First-principles data

## Pt4S6SeTe (P3m1), neutral S vacancy (site 2 of 6), 36-atom cell
r2SCAN+D3(BJ) results
density of states within about 0.4 eV of the Fermi level: 0.208 states/eV per atom

## Cr12PdRh3 (Fm-3)
revTPSS results
remark: doubtful: it includes the strain energy of another functional's geometry
energy of formation: 0.15 eV/atom

## Ru (elemental ruthenium)
WC results
density of states within about 0.4 eV of the Fermi level: 0.821 states/eV per atom

## K2NbCl6 (potassium hexachloroniobate(IV)) (P4/mnc)
r2SCAN+D3(BJ)-ATM results
density of states within about 0.4 eV of the Fermi level: 0.808 states/eV per atom

## In7P3As3Sb (Imm2), neutral In vacancy (site 5 of 7), 28-atom cell, from the pure elements
PET-OMAD-S (machine-learned potential) results
defect formation energy: 3.68 eV

## gurimite (barium orthovanadate), Ge incorporated on the vanadium sublattice, 1 in 8
MS-PBEl results
remark: doubtful: it includes the strain energy of another functional's geometry
substitution energy: 5.30 eV

## MgCd3Se2Te2 (P3m1)
DFT-r2SCAN results
lattice constant a: 4.466 Å
lattice constant c: 29.17 Å

## Cs2TaVCl12 (P2/m)
sX-LDA results
theoretical band gap: 2.08 eV